First-principles data

compound; case; method; remark; E_act (adsorbed reactants → TS) [eV]; barrier height measured from the separated reactants [eV]; reverse barrier from the adsorbed products [eV]; overall ΔE‡ including the desorption step (greatest rise from any state to any that follows it) [eV]
SiO2(101) (α-cristobalite, 4.9 single silanols/nm²); "reaction O-SiH2(NMe2)* + NH3 → O-SiH2(NH2)* + HNMe2 (co-reactant's ligand exchange; following O-H* + SiH2(NMe2)2 → O-SiH2(NMe2)* + HNMe2; the grafted Si is bonded to one O of the surface), slab area 1.63 nm² per cell"; HSE06-D3(BJ)//r2SCAN+rVV10; "r2SCAN+rVV10 missed its lab check on barriers; a higher saddle may lie on the way"; 0.76; 0.11; 0.49; 0.76